DFT results

We ran RPBE on r2SCAN geometries on a recoiling O atom in SiO2 (α-quartz structure, bonded to 2 Si, 180-atom cell at 0 K, kicked about 3° off [0001], 68° from pointing at a bonded neighbour, on a line that passes 1.2 Å from the O atom 3.0 Å ahead, one trajectory after a recoil of 14.3 eV) (remark: not checked against measurements) and found that its trajectory's peak potential energy above that of the defect-free crystal is 10.82 eV.
We ran DD-PBE0 on N on O's site in amorphous In-Ga oxide (In:Ga = 1:2) (at an O site originally bonded to Ga at 1.84 Å, In at 2.11 Å, In at 2.19 Å, Fermi level at the conduction band minimum, against ½N2 and ½O2) (remark: a learned potential made the glass; not checked against measurements, and a related check on crystals missed; one site in one model) and found that its formation energy in charge state -1 is 3.12 eV.
When perovskite SrTiO3 with 1 La for Sr and 1 N for O in 4 formula units (lowest arrangement found, stress-free, space group P1, pseudocubic axes a ≤ b ≤ c) is calculated with PBEsol on r2SCAN+rVV10 geometries (remark: not checked against measurements), the avg. Sr Born effective charge (BEC, aa component) is 2.53 e, the average Z*bb(Sr) is 2.56 e, the ⟨Z*cc⟩ of Sr is 2.57 e, the avg. La Born effective charge (BEC, aa component) is 4.26 e, the average Z*bb(La) is 4.15 e and the ⟨Z*cc⟩ of La is 4.16 e.
When the gas-phase reaction MoOF4 + Si(CH3)(OSiH3)3 → Mo(OSi(OSiH3)3)(CH3)F4 (second reactant: a molecular model of a methyl; surface modeled: a low-k organosilicate) is calculated with ωB97X-D3(BJ), the Si···C distance for the cleaved bond in the product is 4.78 Å, the Mayer bond order (MBO) of the cleaved Si–C bond in the product is 0.00, the distance between the newly bonded Mo and C atoms in the product is 2.11 Å, the Mayer bond order of the new Mo-C bond in the product is 1.13, the distance between the newly bonded Si and O atoms in the product is 1.69 Å and the Mayer bond order of the new Si-O bond in the product is 0.91.
We ran r2SCAN+rVV10 on SrO (halite structure) (stress-free, space group Fm-3m) (remark: not checked against measurements) and found that its average Sr bond length is 2.571 Å and its effective coordination number of Sr is 6.
We ran r2SCAN+rVV10 on the reaction Ru(tmm)(CO)3 → C7H5O3Ru* + H* (by C-H scission; Ru(tmm)(CO)3 = tricarbonyl(trimethylenemethane)ruthenium) at a full inhibitor layer of benzenethiol (bound by PhSH → C6H5* + S* + ½ H2; 1.9 per nm²) on Ru (0001), bare (1.57 nm² periodic slab model) (remark: the inhibitors move aside, over an unknown barrier) and found that its TS bond length of the reacting C–H pair is 1.59 Å, its TS bond length of the reacting H–Ru pair is 1.62 Å and its TS bond length of the reacting C–Ru pair is 2.13 Å.
When gaseous SnCl(py) (name: chloro(pyridine)tin) is calculated with ωB97M-V//ωB97X-D3(BJ) (remark: not checked against measurements), the first adiabatic ionization energy is 5.72 eV.
When wz-AlN with a cation-site Ga concentration of 66.7% (fully relaxed, single Ga₃₂Al₁₆N₄₈ SQS) is calculated with r2SCAN+rVV10, the a-axis length is 3.151 Å and the c lattice parameter is 5.114 Å.
When an ordered monolayer of the alkyne C8H6 (R-C≡CH → RCC* + ½ H2, R = phenyl) on bare Mo(110) (4.09 molecules per nm², 2 per cell) is calculated with r2SCAN+rVV10 on rev-vdW-DF2 geometries (remark: this kind of calculation missed its lab check; such changes were mostly too negative), the overlayer-induced change in work function ΔW is -0.80 eV.
When gaseous CrH (name: chromium monohydride) is calculated with r2SCAN-D4//ωB97X-D3(BJ) (remark: not checked against measurements), the vertical ionization potential is 7.94 eV, the first adiabatic ionization energy is 7.93 eV and the vertical electron affinity (VEA) is 0.36 eV.
We ran r2SCAN+rVV10 on free-standing wz-GaN(0001) (bulk space group P6_3mc, thickness of 4 cation layers) (bare, faces named by its polarization as cut) (remark: not checked against measurements; the film left that phase as it relaxed, and what it became depends on the search) and found that its half the slab's total excess 2D stress along the 3.19 Å lattice vector (tensile positive) is -8.34 N/m, its excess in-plane normal force per unit width per face perpendicular to the 3.19 Å cell edge (positive in tension) is -8.35 N/m and its excess shear stress per face along the 3.19 Å cell edge (absolute value) is 0.01 N/m.
When a substitutional Sn impurity at the Si site in 4H-SiC (P6₃mc) (4H, Si h-site, charge state 0, isotropic average) is calculated with PBEsol (partly with r2SCAN force constants) + T-matrix and Boltzmann transport (remark: the same calculation in r2SCAN missed its lab check; from a small supercell, whose images affect the defect strongly), the defect concentration at which κ_latt(300 K) is 10% below its defect-free value is 1.1e+18 cm^-3 and the defect concentration at which κ_latt(300 K) is 50% below its defect-free value is 4.1e+19 cm^-3.
We ran PBEsol on r2SCAN+rVV10 geometries on a free-standing (101) film of 6 cation layers cut from tetragonal (P42/nmc) HfO2 (indexed on a 3.6 × 3.6 × 5.2 Å cell, bare, doped with 1 Ce for Hf per 45 Å² cell, dopants in the outermost cation layer) (remark: the same calculation in r2SCAN+rVV10 missed its lab check; the doped film is only metastable) and found that its segregation energy from the film's middle (negative if favorable) is -1.088 eV per Ce.
We ran CCSD(T)//ωB97X-D3(BJ) on the gas-phase dissociative ionization e⁻ + SiHBr → SiH⁺ + Br + 2 e⁻ (remark: not checked against measurements) and found that its reaction threshold energy from thermochemistry at 0 K is 11.61 eV.
When the formation of MoHCl(CO)₅ from Mo(CO)₅ and HCl by gas-phase oxidative addition is calculated with ωB97M-V//ωB97X-D3(BJ) (remark: this method missed its lab check on activation energies; part of the path wasn't followed, so the barrier may be higher), the activation enthalpy ΔH‡ at 298 K for the singlet pathway from isolated reactants is -11.8 kJ/mol.
We ran LC-ωPBE + transition-state theory with a kT/h prefactor on a Si DB backed by three Si atoms near the Si(001)/HfO₂ interface (0.7 Å into the Si from interface 2, the lower (001) face of Si against HfO2, total charge 0, reaction: Si• + H2 → Si-H + H) (remark: one path at one site in one model; the bonds that change differ from those named; the released atom ends up bonded, not free; the same calculation in HSE06 missed its lab check) and found that its log10 kf (kf in s⁻¹, ZPE-corrected) at 125 °C is 3.6, its log10 kf (kf in s⁻¹, ZPE-corrected) at 400 °C is 7.6, its common logarithm of the zero-point-corrected back-reaction rate in s⁻¹ at 125 °C is 3.9 and its common logarithm of the zero-point-corrected back-reaction rate in s⁻¹ at 400 °C is 7.8.
We ran HSE06 on r2SCAN geometries on an O atom (neighbours Ga at 1.85 Å (which has 3 O), Ga at 1.90 Å (5 O), Zn at 1.98 Å (5 O); 3.13 Å from the defect) at an O vacancy (charge +1; the missing O was bonded to 1 In, 1 Ga and 2 Zn; nearest metals Ga at 1.8 Å, Zn at 2.1 Å, Zn at 2.5 Å, In at 2.6 Å and Ga at 3.5 Å) in amorphous InGaZnO₄ generated with a cooling rate of 3 K/ps (remark: a learned potential made the glass; it may ionize in a larger cell; this form is never the stable one in HSE06) and found that its integrated s spin density within the atom's PAW sphere is 0.006 electrons and its on-site p spin magnetisation within the PAW radius is 0.049 electrons.
We ran HSE06 on r2SCAN geometries on a hydroxyl's H at interstitial H (charge -1; with two electrons trapped on metals) in a-InGaZnO (In:Ga:Zn = 3:2:1) (remark: such values missed their lab check, which had only other elements; a learned potential made the glass; some sites may ionize in a larger cell; some sites include a lasting rearrangement of the glass; most sites are probably less stable than at charge +1) and found that its mean abs(C_Q) for ²H over 8 sites is 0.241 MHz, its ²H quadrupole coupling e²qQ/h (C_Q), smallest magnitude among 8 sites is 0.138 MHz, its magnitude of the ²H NQCC C_Q, highest of 8 sites is 0.279 MHz and its site-to-site variation in the absolute ²H quadrupole coupling constant C_Q (1σ, 8 sites) is 0.050 MHz.
When electron-impact ion-pair formation from gas-phase AlH₂(NH₂) yielding AlH₂⁺ and NH₂⁻ is calculated with PBE0-D3(BJ)//ωB97X-D3(BJ) (remark: not checked against measurements), the reaction threshold energy from thermochemistry at 0 K is 11.13 eV.
We ran r2SCAN+rVV10 on single Ni atom on free-standing monolayer 1H-WS₂ with a single W vacancy (at its final position after adsorption) (remark: this method missed its lab check) and found that its atom–sheet distance, measured from the sheet's mid-plane is 0.21 Å.
When the dissociative attachment process e + RuH₂Cl → H + RuHCl⁻ in the gas phase is calculated with ωB97M-V//ωB97X-D3(BJ) (remark: not checked against measurements; a species has a lower, rearranged form), the reaction threshold energy from thermochemistry at 0 K is 0.21 eV.
When an intermediate in the gas-phase ligand-exchange reaction TiBr₄ + Al(CH₃)₃ → Ti(CH₃)Br₃ + Al(CH₃)₂Br (singlet state, after bond formation but before bond cleavage) is calculated with PBE0-D3(BJ)//ωB97X-D3(BJ) (remark: not checked against measurements), the H_rel (298 K, separated reactants as zero) is -35.1 kJ/mol.
We ran r2SCAN+rVV10 on the ligand transfer F* + SiCl2(CH3)2 → Cl* + SiFCl(CH3)2, which hands Cl to a top Y atom (originally bonded to 8 F) on (010)-oriented YF₃ surface (in-plane supercell area: 1.66 nm2) (remark: the saddle covers only a later part of the step) and found that its zero-point correction to the activation barrier from the adsorbed state is 0.01 eV and its difference in zero-point vibrational energy between the transition state and the separated reactants is 0.03 eV.
When gas-phase NH₂⁺ formation via e⁻ + TiCl₃(NH₂) → TiCl₃ + NH₂⁺ + 2e⁻ is calculated with CCSD(T)//ωB97X-D3(BJ) (remark: not checked against measurements; some of this molecule's thresholds have a large triples correction), the reaction threshold energy from thermochemistry at 0 K is 14.67 eV.
We ran DFT (r2SCAN) on CeO₂ (Fm3̄m) (C1 (fluorite) structure, fully relaxed tensile deformation in the [110] direction) and found that its stored elastic energy at 1% elongation is 0.7 meV/atom, its stored elastic energy at 2.5% elongation is 4.2 meV/atom, its stored elastic energy at 5% elongation is 15.7 meV/atom, its stored elastic energy at 7.5% elongation is 33.1 meV/atom, its stored elastic energy at 10% elongation is 55.4 meV/atom and its stored elastic energy at 12.5% elongation is 81.4 meV/atom.
When CF₃C(O)₂CHC(O)CF(O)O* → CF₃C(O)₂CHC(O)CFO* + O* on Cu(111) is calculated with rev-vdW-DF2 (remark: not checked against measurements), the reaction energy for separately adsorbed reactants and products is -0.56 eV.
When the gas-phase ion-pair formation e⁻ + GeCl3(acac) → GeCl3⁻ + acac⁺ (rearranged) + e⁻ (acac: acetylacetonato) is calculated with ωB97M-V//ωB97X-D3(BJ) (remark: not checked against measurements), the reaction threshold energy from thermochemistry at 0 K is 7.38 eV.
When Si2H6 adsorbed on clean Si(100)-p(2×2) with buckled dimers (1.18 nm² periodic slab model) is calculated with transition-state theory on r2SCAN+rVV10, the Arrhenius activation energy of molecular desorption at 250 °C is 0.54 eV, the log10(ν_des / s⁻¹) for desorption of the intact molecule at 250 °C is 15.8, the log10 of the rate coefficient for molecular desorption in s⁻¹ at 150 °C is 9.3, the log10 of the rate coefficient for molecular desorption in s⁻¹ at 250 °C is 10.6, the log10 of the rate coefficient for molecular desorption in s⁻¹ at 350 °C is 11.4 and the log10 of the rate coefficient for molecular desorption in s⁻¹ at 450 °C is 12.0.
When the aqueous cleavage of the Ge-Ge bond of GeH2(GeH3)-GeH3 (a cluster model of germanium) by acid hydrolysis with H3O⁺ (3 additional explicit water molecules, 1 M etchant, direct pathway without adduct formation) is calculated with r2SCAN-D4/SMD//B3LYP-D4 (remark: this method missed its lab check; ωB97M-V's barriers for Ge and SiGe are far above those from measured etch rates), the ΔG‡ at 25 °C (maximum rise in G from the reactants or any prior minimum) is 181.7 kJ/mol and the decadic logarithm of the Eyring–Polanyi rate per bond in s⁻¹ at 25 °C with etchant at 1 mol dm⁻³ is -19.0.
When SnNiY (Pnma) (crystal structure from r2SCAN, cell edges b, a, c in order of increasing length) is calculated with DFT (r2SCAN), the mean Fermi velocity vF is 4.48 ×10⁵ m/s.
When a free-standing 1.13 nm thick (110) film of MoSi2 (I4/mmm) (5 atomic layers, with 5.6 N atoms/nm² adsorbed in an ordered layer on the top face) is calculated with DFT (r2SCAN), the N(EF) per atom of the conductor is 0.295 states/(eV atom).
When the aqueous oxidation of the Si-Si bond of Si(SiH3)(NH2)(OH)-SiH3 (a cluster model of silicon with nitrogen) by H2O2 (3 further explicit waters, etchant at 1 mol/L, multistep oxidation) is calculated with DLPNO-CCSD(T)/CBS//B3LYP-D4 plus ωB97M-V/SMD solvation (remark: this method missed its lab check; the change with temperature is unreliable), the decadic logarithm of the Eyring–Polanyi rate per bond in s⁻¹ at 80 °C with etchant at 1 mol dm⁻³ is -1.3.